Computed values

An O atom (bonded to 3 In; 3.61 Å from the defect) at an O vacancy (charge +2; the missing O was bonded to 2 In, 1 Ga and 1 Zn; nearest metals Ga at 1.6 Å, Zn at 2.1 Å, In at 2.6 Å, In at 2.8 Å and Zn at 3.4 Å) in amorphous In-Ga-Zn-O (In:Ga:Zn = 2:1:2) was studied in HSE06 on r2SCAN geometries (remark: such values missed their lab check; a learned potential made the glass), where its ¹⁷O quadrupole coupling constant (C_Q) equals 4.03 MHz.

An O atom (bonded to 1 In, 1 Ga and 1 Zn; 3.83 Å from the defect) at an O vacancy holding one H (charge -1; as H on metal; the missing O was bonded to 3 In and 1 Zn; nearest metals In at 2.1 Å, Zn at 2.3 Å, In at 2.4 Å, In at 2.4 Å and In at 3.1 Å) in amorphous In-Ga-Zn-O (In:Ga:Zn = 1:3:6) was studied in DFT (r2SCAN) (remark: such values missed their lab check; a learned potential made the glass; it may ionize in a larger cell; metals trap two of the electrons, and in HSE06 such forms are almost never as stable as charge +1), where its ¹⁷O quadrupole coupling constant (C_Q) equals 4.77 MHz and its quadrupolar asymmetry parameter ηQ equals 0.88.